When Cu3Zn2Al2 intermetallic (space group #166) is calculated with DFT (r2SCAN), the cell volume per atom is 14 Å³/atom. We ran r2SCAN+U+rVV10 on CdMnSnCl6 (space group P-31c) and found that its formation energy is -1.4 eV per atom. When CaAuZnAl2 intermetallic (space group #44) is calculated with DFT (r2SCAN), the N(EF) is 0.39 per eV per atom. We ran DFT (r2SCAN) on Ba2Ca3Cu4O11Tl (space group #25) and found that its maximum spin moment within an atomic sphere is 0.32 μ_B. When the gold tin arsenide Au3Sn4As (space group #65) is calculated with DFT (r2SCAN), the cell volume per atom is 23 Å³/atom. When InSbF4 (space group P21/c) is calculated with r2SCAN+rVV10, the Sb quadrupolar coupling constant CQ (absolute value) is 451 MHz and the highest ν_NQR(Sb) is 135 MHz. We ran DFT (r2SCAN) on BaAu3Ga intermetallic (space group #107) and found that its barium electric field gradient (Vzz) is -2.69 ×10²¹ V/m², its (Vxx − Vyy)/Vzz at the Ba site is 0.00, its Ba quadrupolar coupling constant CQ (absolute value) is 15.3 MHz, its highest ν_NQR(Ba) is 7.67 MHz, its gallium electric field gradient (Vzz) is -1.22 ×10²¹ V/m² and its (Vxx − Vyy)/Vzz at the Ga site is 0.00. When Ti2CrNi intermetallic (space group #225) is calculated with DFT (r2SCAN), the m(Ti) is 0.06 μ_B, the m(Cr) is -0.17 μ_B and the m(Ni) is 0.23 μ_B. We ran r2SCAN with spin–orbit coupling on Br8Ga2Ge (space group #12) and found that its valence-band spin splitting is 0.00 meV, its valence-band linear Rashba/Dresselhaus spin-splitting coefficient is 0.00 eV Å, its conduction-band spin splitting is 0.00 meV and its conduction-band spin-splitting coefficient α is 0.00 eV Å. We ran DFT (r2SCAN) on the cerium yttrium nitride CeY3N4 (space group #65) and found that its N 2p PDOS per atom integrated over occupied states is 4.1 and its band center ε_2p − EF of occupied N states is -2.99 eV. We ran DFT (r2SCAN) on MoO(P2O7) (space group P21/c) and found that its me* along a is 1.6 m0. When C18H18N4O8S2Zn (space group P-1) is calculated with r2SCAN+rVV10, the B/G is 2.42, the longitudinal elastic wave velocity (vl) is 4.64 km s⁻¹, the shear sound velocity is 2.40 km s⁻¹, the average sound velocity is 2.68 km s⁻¹, the Debye characteristic temperature is 378 K and the minimal lattice thermal conductivity (k_min) is 1.2 W m⁻¹ K⁻¹.